Simulation summary

Within PBE0-D3(BJ)//ωB97X-D3(BJ), gaseous Ru(NMe2)3 (name: tris(dimethylamido)ruthenium) (remark: not checked against measurements) is found to have a vertical ionisation energy (VIE) of 6.83 eV, an adiabatic ionisation potential (AIP) of 6.33 eV, an electron affinity (vertical) of 0.39 eV, an adiabatic electron affinity Eea of 0.54 eV and a vertical photodetachment energy of the anion of 0.49 eV.

Within RPBE//rev-vdW-DF2, an adlayer of N(CH3)3 on Al-terminated Al3Ti(110) (1.4 nm² cell) (remark: not checked against measurements) is found to have a ΔE_ads per adsorbate (mean, 0.7 nm^-2, negative = exothermic) of -0.27 eV, a ΔE_ads per adsorbate (mean, 1.4 nm^-2, negative = exothermic) of -0.19 eV and a ΔE_ads per adsorbate (mean, 2.1 nm^-2, negative = exothermic) of -0.11 eV.

Si on F's site in alpha-AlF3 (R-3c) was studied in DD-RSH-CAM, where its r_min(Si–F), charge state q = +3 equals 1.60 angstrom, its distance of the Si atom from the lattice site, charge +3 equals 0.98 angstrom, its r_min(Si–F), charge state q = +2 equals 1.65 angstrom, its distance of the Si atom from the lattice site, charge +2 equals 1.02 angstrom, its r_min(Si–F), charge state q = +1 equals 1.71 angstrom and its distance of the Si atom from the lattice site, charge +1 equals 0.91 angstrom.

an isolated slab with 6 metal-atom layers built from bulk P21/c HfO₂ in the (-111) orientation (bare, doped with 1 Ce for Hf per 44 Å² cell, dopants in the second cation layer) was studied in r2SCAN on r2SCAN+rVV10 geometries (remark: the same calculation in r2SCAN+rVV10 missed its lab check), where its segregation energy from the film's middle (negative if favorable) equals -0.040 eV per Ce.

Within DFT-r2SCAN, Mo on Si's site in alpha-MoSi2 (I4/mmm) (remark: not checked against measurements) is found to have an algebraically smallest eigenvalue of Pij, the elastic dipole tensor (positive if the crystal expands) of 9.1 eV, an intermediate eigenvalue of the elastic dipole tensor (positive for lattice expansion) of 9.1 eV and a largest principal value of the elastic dipole tensor (positive for lattice expansion) of 10.9 eV.

the reaction MoH(CO)(g) + e⁻ → MoH(g) + CO⁺(g) + 2e⁻ was studied in r2SCAN-D4//ωB97X-D3(BJ) (remark: not checked against measurements), where its thermochemical threshold Eth(0 K) equals 14.87 eV.

Within ωB97M-V/C-PCM//B3LYP-D4, the rupture of the Si–N linkage of the Si(OH)₂-NH moiety in a ring-shaped silicon nitride model cluster, Si(OH)₂NH(SiH₂NH)₂, by the OH⁻ ion in water (associative pathway, 3 additional explicit waters, etchant concentration 1 mol/L) (remark: this method missed its lab check; ωB97M-V's Si-N barriers are far below those from measured etch rates) is found to have a Δ‡G at 25 °C (greatest increase from the reactants or any preceding local minimum) of 50.0 kJ mol⁻¹ and a log10 k (Eyring, per bond, k in s⁻¹, 25 °C, 1 M etchant) of 4.0.

Within transition-state theory on optB88-vdW//r2SCAN+rVV10, the reaction O-H* + Ru(EtCp)2 → O-Ru(EtCp)* + EtCpH (Ru(EtCp)2 = bis(ethylcyclopentadienyl)ruthenium) at a full inhibitor layer of 1,3-diisopropylimidazol-2-ylidene (bound by IiPr + H* → C9H17N2*; 0.7 per nm²) on methylated a-SiO₂ (SiOCH model) with 2.8 Si-CH₃ and 1.4 OH per nm² (1.45 nm² supercell, gas pressure 10 Pa) (remark: not checked against measurements; one patch of a glass that a learned potential made; the slab may have a lower form; with estimated vibrations) is found to have an activation energy of the reaction from the adsorbed state, from the local Arrhenius slope at 250 °C of 2.61 eV, a log10 of the first-order rate constant for reaction of the adsorbed species, in s⁻¹, at 250 °C of -12.0, a log10(k_−1/s⁻¹) for the reverse step at 250 °C of 7.9, an Arrhenius activation energy for product desorption into the gas phase at 250 °C of 1.34 eV, a 250 °C desorption rate constant of the gaseous product, as log10(k/s⁻¹) of 6.3 and a log10 of the reaction probability per surface collision at 250 °C of -22.6.

Within DFT-r2SCAN, a Zn atom (bonded to 4 O; 3.61 Å from the defect) at an O vacancy (charge 0; the missing O was bonded to 2 Ga and 1 Zn; nearest metals Ga at 1.7 Å, Ga at 1.8 Å, Zn at 1.9 Å, Zn at 2.9 Å and Zn at 3.6 Å) in a-InGaZnO₄ (low density, 5.24 g/cc) (remark: such values missed their lab check; a learned potential made the glass; the sign means little, as η is near 1) is found to have a nuclear quadrupole coupling constant C_Q of ⁶⁷Zn of 14.2 MHz and an asymmetry parameter η of the electric field gradient tensor of 0.93.

Within r2SCAN+rVV10, the reaction B-N + NH3 → B-NH2 + H-N of one molecule with one B-N bond in sp²-bonded a-BN (one representative bond, d(B–N) = 1.5 Å, forming ∠B–N–B = 114° and 115°, attacked B bound to 3 N, leaving N to 3 B) (remark: barely checked against measurements; the glass is a bond-switching model; probably about 0.2 eV too low, to judge by coupled cluster on molecules; the highest of 2 saddles) is found to have a transition state energy ETS (referenced to the free gas and pristine glass) of 1.95 eV.

the gas-phase reaction BiH3 → BiH2 + H was studied in a collision-limit estimate on r2SCAN-D4//PBE0-D3(BJ) (remark: not checked against measurements), where its upper limit of log10 k∞ (k∞ in s⁻¹) at 200 °C equals -9.8, its upper limit of log10 k∞ (k∞ in s⁻¹) at 300 °C equals -5.2 and its upper limit of log10 k∞ (k∞ in s⁻¹) at 400 °C equals -1.9.

Interstitial Li in diamond-cubic Ge (Fd-3m) (charge +1, no free-carrier scattering, 1e20 defects/cm³, 300 K, relaxation-time approximation) was studied in PBEsol (partly with r2SCAN force constants) + T-matrix and Boltzmann transport (remark: the same calculation in r2SCAN missed its lab check on dopants that give free carriers; the host's gap nearly or wholly closes in this functional), where its vibrational frequency below which modes carry 50% of the phonon heat flux equals 1.2 THz and its cutoff phonon mean free path for 50% accumulation of κ_lat equals 510 nm.

Within PBEsol on r2SCAN geometries, densified a-SiO₂ with one extra Zn atom (in charge state 0, mean value across supercells) (remark: not checked against measurements; the glass is a bond-switching model) is found to have a migration barrier over 10 Å from the lowest-energy site of 1.44 eV.

the gas-phase reaction Cr(CO)5(thf) → Cr(CO)5 + THF (thf: tetrahydrofuran) was studied in a collision-limit estimate on ωB97M-V//PBE0-D3(BJ) (remark: not checked against measurements), where its upper limit of log10 k∞ (k∞ in s⁻¹) at 200 °C equals 8.0, its upper limit of log10 k∞ (k∞ in s⁻¹) at 300 °C equals 9.8 and its upper limit of log10 k∞ (k∞ in s⁻¹) at 400 °C equals 11.2.

The reaction MoO2Cl2 → MoO2Cl* + Cl* at a full inhibitor layer of trimethoxy(phenyl)silane (bound by SiPh(OMe)3 → SiC9H13O3* + ½ H2; 1.3 per nm²) on clean molybdenum (110) surface (simulation cell cross-section 1.54 nm²) was studied in r2SCAN+rVV10 (remark: an unconfirmed saddle), where its reacting Mo-Cl distance at the transition state (shorter of two) equals 2.54 angstrom and its longer forming-or-breaking Mo-Cl distance at the TS equals 2.81 angstrom.

Within optB88-vdW//rev-vdW-DF2, the decomposition of surface-bound CH₃C(C)OH to surface-bound CH₂C(C)OH and hydrogen adatom on Ir(211) (remark: not checked against measurements) is found to have a surface reaction energy ΔE, each adsorbate in its own cell of -0.21 eV.

interstitial H in amorphous In-Ga-Zn oxide (In:Ga:Zn = 1:3:6) was studied in DFT-HSE06 (remark: a learned potential made the glass; not checked against measurements; the RPA puts such levels lower in energy), where its standard deviation over sites of the (+1/-1) transition level (only hydride configurations counted for charge -1) equals 0.19 eV.

Within r2SCAN molecular dynamics, the recoil ejection of F from the surface of Si0.5Ge0.5(100)-(2×1), with one H on each dimer atom, then modified (H replaced by F: 3.3 per nm²) (single trajectory, topmost F bonded to 1 surface Si atom and given 6.813 eV of kinetic energy along the outward normal, 1.22 nm² supercell, T = 0 K) is found to have an outward normal displacement of F at t = 6.77 fs of 0.53 angstrom, an outward normal displacement of F at t = 14.89 fs of 1.06 angstrom, an outward normal displacement of F at t = 23.89 fs of 1.53 angstrom, an outward normal displacement of F at t = 35.89 fs of 2.03 angstrom, an outward normal displacement of F at t = 50.89 fs of 2.54 angstrom and an outward normal displacement of F at t = 67.39 fs of 3.03 angstrom.

Within DFT-PBEsol, the band of the antisymmetric deformation of SiH3 bonded to Si (2 modes per cell) at the reacting site after the step SiH4(g) → SiH3* + H* (at an adatom and the nearest rest atom (bare Si and bare Si)) on clean Si(111)-2×2 with adatoms (supercell cross-section 1.5 nm²) (remark: not checked against measurements; the product may have lower forms; rough, from few k-points) is found to have a per-cell infrared absorption intensity summed over x and y in the surface plane of 150 km/mol.

Within RPBE//rev-vdW-DF2, the reaction Rh(cod)(Cp)* → Rh(cyclo[CH2CH2CHCHCH2CHCHCH])(Cp)* + H* on Rh(111) precovered with 7.6 O per nm² (1.57 nm² cell, cod: 1,5-cyclooctadiene) (remark: the layer rearranges into a higher form than its reference, and a lower one may exist; the search may have missed a lower arrangement of the layer) is found to have a change in transition-state energy from the clean surface, with both energies relative to the gas of -0.16 eV.

Within LAK on r2SCAN geometries, a Ga atom (bonded to 4 O; 3.57 Å from the defect) at an O vacancy holding one H (charge +1; as H on metal; the missing O was bonded to 1 In, 1 Ga and 2 Zn; nearest metals Ga at 1.9 Å, Zn at 2.0 Å, In at 2.5 Å, Zn at 2.6 Å and Zn at 3.3 Å) in amorphous mixed oxide of indium, gallium and zinc in the atomic proportions 1:1:4 (remark: such values missed their lab check; a learned potential made the glass) is found to have a nuclear quadrupole coupling constant C_Q of ⁷¹Ga of 11.3 MHz.

C on O's site next to interstitial H in alpha-Al2O3 (R-3c) (charge +1, atom: Al with 5 O at 1.83 to 2.01 Å, 1 H at 1.89 Å and 1 C at 2.10 Å, 1.9 Å from the defect) was studied in DFT-r2SCAN, where its ground-state Bader charge of Al equals 2.48 e and its Al Bader charge variation ΔQ with respect to the perfect lattice equals -0.03 e.

the reaction CCCC* → CCC* + C* on Al/Co-terminated CoAl(110) was studied in harmonic transition-state theory on r2SCAN+rVV10//rev-vdW-DF2 (remark: the same calculation in rev-vdW-DF2 missed its lab check on barriers; the energy of spin polarization is rev-vdW-DF2's; the program warned about an electronic state; the slab's lower magnetic state isn't used), where its base-10 logarithm of the per-site reverse rate constant in s⁻¹ at 300 °C and unit coverages equals 0.0.

A Si dangling bond (backed by three Si, a centre of the Pb family) near the interface of SiO₂:N on Si(001) (1.0 Å into the Si from interface 1, total charge 0, reaction: Si• + H2 → Si-H + H) was studied in r2SCAN + harmonic transition-state theory (remark: one path at one site in one model; the released atom ends up bonded, not free; only H's modes are counted; no tunnelling; the same calculation in HSE06 missed its lab check), where its kH/kD for the forward reaction at 125 °C equals 4.0, its kH/kD for the forward reaction at 400 °C equals 2.5, its kinetic isotope effect on the reverse rate constant, kH/kD, at 125 °C equals 3.5 and its kinetic isotope effect on the reverse rate constant, kH/kD, at 400 °C equals 2.1.

A Zn atom (neighbours O at 1.92, 1.97, 1.97 and 2.22 Å; nearest metal Zn at 2.59 Å; 3.13 Å from the defect) at interstitial H (charge +1; as a hydroxyl; nearest metals Zn at 2.5 Å, Zn at 2.5 Å, In at 2.7 Å, In at 2.9 Å and Zn at 3.1 Å) in amorphous In-Zn oxide (In:Zn = 1:2) was studied in LAK on r2SCAN geometries (remark: such values missed their lab check; a learned potential made the glass; includes a lasting rearrangement of the glass), where its nuclear quadrupole coupling constant C_Q of ⁶⁷Zn equals 26.3 MHz and its asymmetry parameter η of the electric field gradient tensor equals 0.76.

Within r2SCAN ΔSCF on r2SCAN+rVV10 geometries, a surface Si atom (bonded to 3 Co and 3 Si, and to Br of the adsorbate; level with the adsorbate-free surface's top heavy atom; one of 2 alike) beside reacted Br2 (split into 2 × Br (on Co and Si)) on clean CoSi₂(111) with the surface stacking sequence Si/Co/Si (adsorbed at an areal density of 0.91/nm²) (remark: its lab check passed, but had no case like this; other products may be lower) is found to have a Si 2p3/2 core-electron binding energy (CEBE) from EF on a scale anchored to one measured line of 99.35 eV, a Si 2p3/2 binding energy shift relative to the substrate peak of -0.04 eV, a Si 2p3/2 CLS in the initial-state approximation, relative to the substrate peak of 0.12 eV and a Si 2p3/2 final-state shift vs. the substrate line of -0.16 eV.

The reaction O-H* + HfCp2Cl2 → O-Hf(C5H5)Cl2* + CpH (HfCp2Cl2 = dichlorobis(cyclopentadienyl)hafnium) at a full inhibitor layer of butanethiol (bound by BuSH + OH* → C4H9S* + H2O; 3.3 per nm²) on OH-terminated amorphous HfO₂ (6.7 OH nm⁻²) (simulation cell cross-section 1.19 nm²) was studied in optB88-vdW//r2SCAN+rVV10 (remark: not checked against measurements; a surface atom is drawn up, over an unknown barrier; from a constrained structure, not a true saddle; one patch of a glass that a learned potential made), where its apparent barrier (transition state vs. separated reactants) equals 1.13 eV, its Ea from the adsorbed state equals 2.16 eV and its shift of the transition-state energy by the inhibitor, inhibited less uninhibited surface, each at its best site equals 1.86 eV.

Within DD-RSH-CAM, interstitial Li in CaF2 (Fm-3m) (remark: this charge state isn't settled) is found to have a r_min(Li–F), charge state q = +1 of 2.17 angstrom.

Within r2SCAN+rVV10, the reaction N-SiH2Cl* + NH2 → N-SiHCl* + NH3 (hydrogen abstraction by a radical; following N-H* + SiH2Cl2 → N-SiH2Cl* + HCl; the grafted Si is bonded to one NH of the surface) on β-Si₃N₄(0001) with NH₂ at 6.0 × 10¹⁴ cm⁻² and NH at 6.0 × 10¹⁴ cm⁻² (slab area 1.50 nm² per cell) is found to have a slab HOMO energy vs. vacuum before reaction of -4.70 eV, a vacuum-aligned lowest empty level of the slab before the surface reaction of -0.74 eV and a transition-state shift in the cell's outward dipole with respect to the surface before the reaction step of 0.18 e Å.

Within ωB97M-V without VV10//ωB97X-D3(BJ), gaseous NbO(OMe)2 (name: dimethoxooxoniobium) is found to have a μ of 2.48 D.

Within PBE0-D3(BJ)//ωB97X-D3(BJ), the gas-phase ion-pair dissociation e⁻ + SnOI → SnO⁺ + I⁻ + e⁻ (remark: not checked against measurements) is found to have a thermochemical threshold Eth(0 K) of 7.46 eV.

gaseous RhCl(CO)2 (name: dicarbonylchlororhodium) was studied in ωB97X-D3(BJ), where its Rh–Cl interatomic distance equals 2.244 angstrom, its center-to-ligand d_min(Rh–C) equals 1.808 angstrom, its longest Rh–C distance from the central atom to a ligand equals 1.872 angstrom, its θ(C–Rh–C) equals 89 °, its smallest C–Rh–Cl bond angle equals 100 ° and its largest C–Rh–Cl bond angle equals 171 °.